Computed values

compound  system  functional  remark  electron affinity [eV]
PbO (lead oxide)  sheet, uniaxially strained by +1% along a shortest lattice vector  GGA-PBE  -  2.01
MoSe2  sheet  GGA-PBE  -  3.87
SnO<sub>2</sub> (tin oxide)  sheet  GGA-PBE  -  5.72
Al<sub>2</sub>SSe  sheet  LDA  -  4.24
ZrS<sub>2</sub> (zirconium sulfide)  sheet  LAK  -  5.16
CuBr (copper bromide)  sheet  HSE  -  3.12
OS<sub>2</sub>Sb<sub>2</sub>  sheet, ε<sub>yy</sub> = +4.8%, other strain components zero, y in-plane and ⊥ shortest lattice vector  LAK  -  3.14
Sb2SeTe2  sheet  GGA-PBEsol  doubtful  4.68